Simulation summary

- copper cadmium gallium sulfide (CuCdGaS3) in Cm, (100) face: r2SCAN+rVV10 (remark: may be polar) surface formation energy 0.74 J m-2